First-principles data

1. Si(111), with one H on each top Si atom, etch step H2O2(g) → H2O (near the surface, with no covalent bond to it) + O (on its neighbour Si and the site's own Si), with the surface's Si-Si (the named bond) parted (the first reaction of H2O2 near the Si-Si back bond of (*Si)2SiF2; once the site has reacted with 1 HF), 1.15 nm² cell: r²SCAN+rVV10 (remark: not checked against measurements) E_ads before reaction (negative = bound) -0.33 eV, reaction energy relative to the separated reactants -5.33 eV